DFT results

Q: What does r²SCAN with half a core hole give for an O atom (of a hydroxyl; neighbours Zn at 2.01 Å (which has 4 O), Ga at 2.15 Å (5 O), In at 2.30 Å (5 O); H at 0.993 Å; 0.99 Å from the defect) at interstitial H (charge +1; as a hydroxyl; nearest metals Zn at 2.5 Å, Ga at 2.6 Å, Zn at 2.6 Å, In at 2.6 Å and In at 2.8 Å) in InGaZnO4 in a low-density amorphous state at 4.75 g/cm³ (remark: such values missed their lab check; a learned potential made the glass)?
A: The O K-edge XAS onset shift vs. the same atom in the defect-free structure is 2.00 eV and the O K-edge NEXAFS centroid shift referenced to the same atom without the defect is 1.17 eV.

Q: What does r²SCAN with half a core hole give for the O atom (of those within 4 Å) whose 1s level changes most at an O vacancy (charge 0) in amorphous mixed oxide of indium, gallium and zinc in the atomic proportions 2:1:2 (remark: such values missed their lab check; a learned potential made the glass; some sites may ionize in a larger cell; some sites include a lasting rearrangement of the glass)?
A: The O K-edge XANES onset shift vs. the same atom without the defect (max of 27 sites) is 0.42 eV, the 1σ dispersion of the change in onset position of the oxygen K absorption edge over 27 sites is 0.41 eV, the O K-edge XANES onset-energy shift relative to the defect-free host at the same atom, averaged over the 5 sites coordinated by 2 In, 1 Ga and 1 Zn is -0.34 eV and the O K-edge XANES onset energy shift with respect to the same atom in the defect-free host, averaged over the 3 sites where the absorber is bonded to 1 In and 2 Ga is -0.26 eV.

Task: estimate the LAK with a full core hole on r²SCAN geometries result for an O atom (neighbours Ga at 1.90 Å (which has 5 O), Ga at 1.98 Å (4 O), In at 2.11 Å (5 O), Zn at 2.20 Å (5 O); 2.47 Å from the defect) at an O vacancy (charge 0; the missing O was bonded to 2 In and 2 Ga; nearest metals Ga at 1.6 Å, In at 1.8 Å, In at 2.5 Å, Ga at 2.8 Å and Zn at 2.9 Å) in amorphous mixed oxide of indium, gallium and zinc in the atomic proportions 2:3:1 (remark: such values missed their lab check; a learned potential made the glass).
Answer: O K-edge XAS onset shift vs. the same atom in the defect-free structure -0.50 eV and O K-edge NEXAFS centroid shift referenced to the same atom without the defect -0.51 eV

Task: estimate the LAK with a full core hole on r²SCAN geometries result for the O atom (of those within 4 Å) whose 1s level changes most at an O vacancy (charge +2) in amorphous mixed oxide of indium, gallium and zinc in the atomic proportions 5:1:6 (remark: such values missed their lab check; a learned potential made the glass; some sites aren't minima in HSE06; some sites include a lasting rearrangement of the glass).
Answer: O K-edge XANES onset shift vs. the same atom without the defect (max of 28 sites) 0.32 eV, 1σ dispersion of the change in onset position of the oxygen K absorption edge over 28 sites 0.39 eV, O K-edge XANES onset energy shift with respect to the same atom in the defect-free host, averaged over the 3 sites where the absorber is bonded to 2 In and 1 Zn -0.54 eV, averaged shift in the absorption threshold energy of the O K edge relative to the same atom without the defect, 3 sites bonded to 4 In -0.70 eV, O K-edge XANES onset-energy shift relative to the defect-free host at the same atom, averaged over the 5 sites coordinated by 1 In, 1 Ga and 2 Zn -0.57 eV and O K-edge XANES onset energy shift with respect to the same atom in the defect-free host, averaged over the 5 sites where the absorber is bonded to 1 In and 3 Zn -0.25 eV

Task: estimate the r²SCAN with half a core hole result for an O atom (neighbours Ga at 1.88 Å (which has 5 O), Ga at 2.08 Å (5 O), In at 2.17 Å (5 O), In at 2.34 Å (5 O); 1.56 Å from the defect) at an O vacancy (charge +2; the missing O was bonded to 2 In and 1 Ga; nearest metals Ga at 2.0 Å, In at 2.1 Å, In at 2.5 Å, In at 3.0 Å and In at 3.2 Å) in amorphous oxide of In and Ga in the atomic ratio 1:2 (remark: such values missed their lab check; a learned potential made the glass).
Answer: O K-edge XAS onset shift vs. the same atom in the defect-free structure 0.24 eV and O K-edge NEXAFS centroid shift referenced to the same atom without the defect -0.07 eV

Task: estimate the r²SCAN with half a core hole result for an O atom (neighbours In at 2.06 Å (which has 5 O), In at 2.14 Å (5 O), In at 2.36 Å (6 O), In at 2.42 Å (6 O); 3.62 Å from the defect) at an O vacancy (charge +2; the missing O was bonded to 4 In; nearest metals In at 2.1 Å, In at 2.2 Å, In at 2.4 Å, In at 2.6 Å and In at 3.5 Å) in amorphous oxide of In and Ga in the atomic ratio 3:1 (remark: such values missed their lab check; a learned potential made the glass; the structure isn't a minimum in HSE06).
Answer: O K-edge XAS onset shift vs. the same atom in the defect-free structure -0.05 eV and O K-edge NEXAFS centroid shift referenced to the same atom without the defect -0.31 eV

Task: estimate the LAK with a full core hole on r²SCAN geometries result for an O atom (neighbours Ga at 1.85 Å (which has 4 O), Ga at 1.87 Å (4 O), Ga at 2.03 Å (4 O); 2.97 Å from the defect) at an O vacancy (charge +2; the missing O was bonded to 3 Ga and 1 Zn; nearest metals Ga at 1.9 Å, Zn at 2.4 Å, Ga at 2.4 Å, Ga at 2.5 Å and Ga at 3.2 Å) in amorphous oxide of Ga and Zn in the atomic ratio 5:1 (remark: such values missed their lab check; a learned potential made the glass).
Answer: O K-edge XAS onset shift vs. the same atom in the defect-free structure 0.35 eV and O K-edge NEXAFS centroid shift referenced to the same atom without the defect 0.68 eV